MgCr2Se4 (Fd-3m); r2SCAN; minimum anti-site pair energy: 1.43 eV
AgZn2AlO4 (I-42m); r2SCANh; ΔEf: -1.85 eV per atom
Bi2Mg4O9 (P-3c1), face: (0 0 1), atoms: as cut; a search for surface states (r2SCAN); theoretical energy range of the band gap covered by surface states: 0.37 eV; theoretical energy by which filled surface states extend into the bandgap: 0.12 eV; theoretical in-gap extent of unoccupied surface states below the bulk CBM: 0.25 eV
rock-salt TbSe (Fm-3m), (100) surface; r2SCAN+rVV10; surface energy per unit area: 0.67 J/m2
Ta2NiGa3 (P6_3/mmc); r2SCAN; ΔEf: -0.39 eV per atom
Bi2S3 (bismuth sulfide) (Pnma); HSE06+D3; ΔEf: -0.43 eV per atom; vs measured: formation enthalpy -143.1 kJ/mol (orthorhombic, 298 K)
cubic gallium antimonide; RPA on RPBE's orbitals, for r2SCAN+rVV10's lowest face; RPA surface energy: 0.70 J/m2
Sc7CrHf16N16 (Fmmm), treated as non-magnetic; r2SCAN; crystal density: 10.36 g cm⁻³; cohesive energy Ec: 6.76 eV per atom; total density of states (TDOS) at EF: 0.441 per eV per atom
ScIr3B2 (P6/mmm); r2SCAN; B0: 273 GPa
Ba2O(SeO4) (P2_1/c); HSE06; theoretical minimum direct band gap: 3.35 eV
SrPt3Cu2 (P6/mmm); r2SCAN; magnetization M: 0.00 μB per atom
Cu2GaAlS4 (I-4); r2SCAN; crystal density: 3.96 g cm⁻³; signed distance to the hull of all other phases (positive above): 1 meV atom⁻¹; cohesive energy Ec: 4.09 eV per atom